Calculated properties

Formula	Space group	Theory	Volume [Å3/atom]
Mo<sub>4</sub>CsS<sub>8</sub>	P-1	r²SCAN+rVV10	24.4